Simulation summary

Crystal; Case; Method; Remark; Shortest interfacial O-Ti bond, adsorbate O to substrate Ti [Å]; Largest Ru-O bond length change, adsorbed minus free molecule [Å]
adsorbed RuO₄ on the O-terminated TiN(111) surface, where O fully occupies the next N layer and every third O carries one H; intact molecule, surface coverage 1.08 nm^-2; r2SCAN+rVV10; "partly dissociated, with a bond stretched by over 18%; an idealized termination; a bond of the surface opens"; 1.77; 0.327